antipolar orthorhombic (Pbca) HfO2 with Sc on 12.5% of the cation sites and compensating vacancies on 3.12% of the O sites, clamped to the polar phase's (111) plane at +2% biaxial strain, in its own lowest orientation, one quasi-random Hf28Sc4O62 cell by r²SCAN+rVV10 => effective coordination number of Sc 6.3, mean bond length of Sc 2.152 Å, effective coordination number of Hf 6.5, mean bond length of Hf 2.134 Å, effective coordination number of O 3.4, mean bond length of O 2.136 Å
Sc-Mo co-doped Pbcn HfO2 (6.25 cat.% Sc, 3.12 cat.% Mo), stress-free, one quasi-random Hf29Sc2MoO64 cell by r²SCAN+rVV10 => effective coordination number of Sc 5.9, mean bond length of Sc 2.104 Å, effective coordination number of Hf 5.8, mean bond length of Hf 2.078 Å, effective coordination number of Mo 5.4, mean bond length of Mo 1.901 Å
non-polar orthorhombic (Pbcn) HfO2 with Sc on 12.5% of the cation sites and Mo on 6.25% of the cation sites, stress-free, one quasi-random Hf26Sc4Mo2O64 cell by r²SCAN+rVV10 => effective coordination number of Sc 5.7, mean bond length of Sc 2.097 Å, effective coordination number of Hf 5.7, mean bond length of Hf 2.075 Å, effective coordination number of Mo 5.0, mean bond length of Mo 1.877 Å